First-principles data

[r2SCAN] cubic PtAl2 [No. 225], C1 fluorite lattice, fully relaxed shear along [11-2] on the (111) plane (remark: past the first instability in r2SCAN): separation of the neighboring aluminum atoms pulled apart most when sheared to 35% strain = 3.838 Å
[LDA] SnS-type SiTe monolayer, with the polar displacement along the diagonal, on its own relaxed lattice (remark: not checked against measurements; the gap closes away from the polar form, so it's sensitive to the k-mesh; the gap closes, so it's sensitive to the k-mesh): total energy with respect to the polar structure = 7.59 meV per 4-atom cell
[r²SCAN + T-matrix and Boltzmann transport] rhombohedral ZnInGaO4 [No. 160], Fe_In defect, ordered approximant, q = +2 defect with 3 unpaired e⁻, 1E20 defects/cc, free-carrier scattering not included (remark: this method missed its lab check on dopants that give free carriers; the defect's scattering is probably a little low; leaves out scattering by the defect's spin or reorientation; the change in the bonds probably reaches beyond the atoms calculated; the real, disordered material conducts heat much less well): lattice thermal conductivity along the c axis at 300 K = 14.7 W/(m K)
[optB88-vdW//rev-vdW-DF2] HCOOH(ads) → HCOO(ads) + H(ads) on Ru(0001) at an O precoverage of 9.8 nm⁻², slab cell with a surface area of 1.02 nm² (remark: the same calculation in rev-vdW-DF2 missed its lab check on clean surfaces' barriers): reaction barrier measured from the adsorbed reactant = 0.74 eV, reverse activation barrier from the separately adsorbed products = 1.05 eV, change in apparent activation energy relative to the clean surface, both measured from the gas phase = 0.31 eV
[r²SCAN+rVV10] single layer of SnS-type SiGeSeTe with Si and Se in the upper sublayer and Ge and Te in the lower sublayer, uniform polarization reversal at fixed lattice (remark: not checked against measurements; the gap closes away from the polar form, so it's sensitive to the k-mesh): switching energy barrier = 513.95 meV per 4-atom cell
[harmonic transition-state theory on rev-vdW-DF2] Ir(CH2CCH2)(ads) → Ir(ads) + CH2CCH2(ads) on IrSi(011) (b < a < c), Si termination, Si precoverage 16.5 nm⁻², slab cell with a surface area of 1.57 nm² (remark: this method missed its lab check on clean surfaces' barriers; the surface itself rearranges; the barrier may be too low, as DFT didn't follow the whole path): 200 °C forward rate constant, log10(k/s⁻¹) = 3.8, 300 °C forward rate constant, log10(k/s⁻¹) = 5.6, 400 °C forward rate constant, log10(k/s⁻¹) = 6.9, log10 of the site-normalized backward rate constant in s⁻¹ at unit coverages, 300 °C = -6.9
[r²SCAN-D4/SMD//B3LYP-D4] Sc silicate Sc-O scission by H2O2(aq) (cluster model Sc(OH)2(H2O)-OSi(OH)3, no O-O scission), explicit solvation by 3 extra H2O, etchant conc. 1 M, alternate mechanism to the lowest found, via initial addition of the new ligand to the metal (remark: this method missed its lab check; rough, as a constrained structure stands in for a saddle; the metal has fewer neighbors than in many solids, so may react far more easily than its film; the metal may hold too few waters; ωB97M-V's barriers on metals are below measured ones; forms with a further bridge, which can be much lower, were left out): overall free-energy barrier ΔG‡ (25 °C, largest climb from the reactants or any earlier minimum) = 52.6 kJ mol⁻¹
[r2SCAN] non-crystalline In-Zn oxide of metal composition In:Zn = 1:2, O atom (bonded to 2 In and 2 Zn; 2.93 Å from the defect) at an O vacancy (charge +2; the missing O was bonded to 1 In and 3 Zn; nearest metals Zn at 2.1 Å, Zn at 2.3 Å, In at 2.6 Å, Zn at 2.9 Å and Zn at 2.9 Å) (remark: not checked against measurements; a learned potential made the glass; without the cell's charged background, about 0.2 eV higher per unit of positive charge; with the core hole its sign may differ): O 1s BE shift (initial state only) vs. mean O BE of the defect-free film = 0.63 eV, initial-state chemical shift of the O 1s XPS binding energy from the same atom's defect-free value = 0.35 eV
[PBEsol ΔSCF on r²SCAN+rVV10 geometries] α-cristobalite SiO2(101) with 4.9 single silanols per nm², O atom (in C10H26MoN3O; bonded to H and Mo; accepting 2 H bonds from O, donating an H bond to O) of the adsorbed product of the step O-Mo(NtBu)2(NMe2)* + H2O → O-Mo(NtBu)(NHtBu)(NMe2)(OH)* (earlier: Mo(NtBu)2(NMe2)2 binds at O-H and loses NMe2 as HNMe2), coverage 0.61 per nm² (remark: its lab check passed, but had no case like this; the product may have lower forms): O 1s core ionization energy (relative to the vacuum level of the surface with no adsorbate, calibrated using one experimental peak) = 536.51 eV, oxygen 1s core-electron binding energy shift (ΔCEBE) from the same level in the substrate = -1.43 eV
[r²SCAN on r²SCAN+rVV10 geometries] pristine p(2×2)-reconstructed Ge(100) with buckled dimers, intact adsorbed SiH3(NiPr2), surface coverage 0.78 nm⁻²: adsorption-induced vacuum level shift ΔE_vac (relative to the surface without adsorbate) = -0.83 eV
[r2SCAN] non-crystalline In-Ga oxide of metal composition In:Ga = 1:5, Ga atom (with a share of the trapped electrons; neighbours O at 1.87, 1.89 and 1.91 Å; nearest metal In at 2.74 Å; 1.62 Å from the defect) at an O vacancy (charge 0; the missing O was bonded to 1 In and 2 Ga; nearest metals Ga at 1.6 Å, Ga at 2.1 Å, In at 2.2 Å, Ga at 3.0 Å and Ga at 3.3 Å) (remark: such values missed their lab check; a learned potential made the glass): ⁷¹Ga QCC (C_Q) = 23.9 MHz, asymmetry parameter of the nuclear quadrupole interaction = 0.13
[rev-vdW-DF2//r²SCAN+rVV10] SiH2Cl2 adsorbed on hydroxylated monoclinic ZrO2(001) with 7.5 × 10¹⁴ bridging OH per cm², adsorbed as the whole molecule, 0.93 per square nanometre (remark: not checked against measurements; partly dissociated, with a bond stretched by over 18%): ΔE_ads (negative means binding) = -1.61 eV
[r2SCAN] bixbyite Y2O3, Hf_Y-Si_Y complex, charge -2, on the Y site with 6 O at 2.25 to 2.33 Å and the Y site with 6 O at 2.28 Å, atom: Si with 2 O at 1.77 to 1.81 Å, part of the defect: ground-state q_Bader(Si) = 0.57 e
[r2SCAN] non-crystalline In-Zn oxide of metal composition In:Zn = 2:1, O atom (bonded to 3 In and 1 Zn at 2.07 to 2.37 Å), defect-free quenched configuration #8 (remark: such values missed their lab check; a learned potential made the glass): ¹⁷O quadrupolar coupling constant C_Q = -2.65 MHz, asymmetry parameter of the nuclear quadrupole interaction = 0.41
[PBE0-D3(BJ)/SMD//B3LYP-D4] the aqueous cleavage of the Si-H bond of SiH(GeH3)2-H (a cluster model of SiGe) by water (helped by H3PO4), 3 further explicit waters, etchant at 1 mol/L, direct path with no adduct (remark: this method missed its lab check): G_rel of the reactant complex (RC) at 25 °C, with the infinitely separated reactants set to zero = 24.0 kJ mol⁻¹, transition-state Gibbs energy with respect to the separated reactants at 25 °C (Si-O bond forming, Si-H bond breaking, 4 hydrogen transfers) = 127.2 kJ mol⁻¹, ΔGPC relative to isolated reactants (T = 25 °C) = -19.2 kJ mol⁻¹
[rev-vdW-DF2 on r²SCAN+rVV10 geometries] amorphous As2Se3 network, one CO2 molecule, most favorable site in one cell, center to nearest glass atom 2.96 Å before insertion, shortest contact after insertion 3.15 Å for O–As (remark: not checked against measurements; a learned potential made the glass): solution energy (relative to the free gas, negative if bound) = -0.39 eV